Crystal; Case; Functional; Remark; Result
Zn vacancy with added H near the interface of amorphous Al2O3 on ZnO(11-20); within ZnO, 2.3 Å from interface no. 1; HSE; "one site in one model; this method missed its lab check"; isotropic 17O hyperfine splitting constant of the atom bearing the most spin density, in the +2 charge state -49.6 MHz
interstitial O near the interface of amorphous Al2O3 on amorphous SiO2; 0.9 Å into the amorphous Al2O3 from interface 2, bonded to 4 Al at charge +2, bonded to 4 Al at charge -2; HSE; "one site in one model; the defect moves or rebonds away from this site; a charge may be bound only by the small cell; this method missed its lab check"; isotropic 17O hyperfine splitting constant of the atom bearing the most spin density, in the -1 charge state -46.5 MHz